crystal	system	method	remark	Cu 2p3/2 binding energy (referenced to the Fermi level, calibrated to one measured line) [eV]	Cu 2p3/2 BE shift from the substrate signal [eV]
bare Cu(111)	surface Cu atom (bonded to 9 Cu, and to C of the adsorbate; 0.1 Å above the adsorbate-free surface's top heavy atom; one of 3 alike) beside the adsorbed product of the step SiMe3* → SiMe2* + Me* (earlier: SiMe3(NMe2) dissociates at its bond to NMe2), coverage 1.14 per nm²	RPBE ΔSCF on r2SCAN+rVV10 geometries	its lab check passed, but had no case like this; the product may have lower forms	932.65	-0.16